Calculated properties

Crystal  Space group  Theory  Result
tetragonal La₂Rh₄InSn₃  P-4m2  r2SCAN  average Bader volume per La atom 22.6 Å^3; average Bader volume per Rh atom 22.6 Å^3; average Bader volume per In atom 19.6 Å^3; average Bader volume per Sn atom 21.1 Å^3
ScTi2Al3  Imma  r2SCAN  Drude plasma energy ħΩ_p 3.07 eV; r.m.s. Fermi speed 3.33 ×10⁵ m/s; ρ0λ product 19.4 ×10⁻¹⁶ Ω m²; minimum unscreened plasma frequency 2.50 eV; maximum plasma energy ħω_p 3.64 eV; ρ × λ (best axis) 13.8 ×10⁻¹⁶ Ω m²
CeNi2Si2  I4/mmm  r2SCAN  ρλ along the worst axis 17.1 ×10⁻¹⁶ Ω m²; current spin polarization -50 %
tetragonal Ba₂Cu₃AmO₆  P4/mmm  r²SCAN+U  nearest-neighbour bond length d(Cu–O) 1.81 Å; nearest-neighbour bond length d(Am–O) 2.45 Å; nearest-neighbour bond length d(Ba–O) 2.79 Å